First-principles data

formula & system & method & remark & result \\
\hline
bare Si(100), with buckled dimers (p(2×2)) & one impact of a neutral 12 eV He atom, incident along the normal, aimed at a point 0.1 Å from the middle of the widest gap between the top atoms, on a line that passes 2.00 Å from Si 1.4 Å below the top and 0.10 Å from Si 2.7 Å below the top, slab at 0 K & r2SCAN molecular dynamics & one trajectory, not a mean & kinetic energy of the retained atoms at the end of the 100 fs run 2.27 eV; final potential energy gain after 100 fs 1.85 eV; final energy loss to the surrounding solid through damping after 100 fs 0.04 eV \\
Ru(PF$_{2}$)$_{2}$(PF$_{3}$)$_{2}$* on Ru(0001) & - & rev-vdW-DF2 & - & q$_{Bader}$(ads) -0.44 e; ΔΦ upon adsorption (1 adsorbate per 1.59 nm²) 0.41 eV; highest harmonic vibrational frequency of the adsorbate 866 cm⁻¹ \\